When the initial uptake of isopropoxodimethylaluminium after the inhibitor acetic acid (100 Pa; a full layer wherever it stays) on clean (111) surface of copper in comparison with amorphous Al2O3 bearing 7.2 OH per square nanometer (under 10 Pa of precursor) is calculated with transition-state theory on r²SCAN+rVV10 (no better than guessing on published processes) (remark: this method missed its lab check on sticking probabilities; first steps on ideal surfaces, not a film's selectivity; one patch of a glass that a learned potential made; the slab has a lower form; this approach missed its lab check on selectivity; uptake on Al2O3 may be too low; uptake on Cu(111) is rough), the log10 of the uptake rate ratio of Cu(111) to Al2O3 at 150 °C is 15.5, the log10 of the uptake rate ratio of Cu(111) to Al2O3 at 250 °C is 13.3 and the log10 of the uptake rate ratio of Cu(111) to Al2O3 at 350 °C is 11.8.